Computed values

When the N_i–Sc_Al pair in w-AlN (charge +2, spin 1/2, about Cs symmetry, nucleus: Al with 4 N at 1.86 to 1.92 Å, 3.37 Å from the atom with the most spin, mean of 2 alike) is calculated with DD-PBE0 on HSE06 geometries (remark: the isotropic part lacks core polarization), the ²⁷Al isotropic hyperfine coupling constant is 2.35 MHz and the ²⁷Al anisotropic hyperfine constant b (A∥ = a + 2b) is 0.37 MHz.
We ran HSE on Tc_Al in alpha-Al2O3 (No. 167) (charge 0, spin 1, about C1 symmetry, nucleus: Al with 6 O at 1.85 to 1.96 Å, 2.84 Å from the atom with the most spin) (remark: the isotropic part lacks core polarization) and found that its ²⁷Al isotropic hyperfine coupling constant is 5.42 MHz and its ²⁷Al anisotropic hyperfine constant b (A∥ = a + 2b) is 0.79 MHz.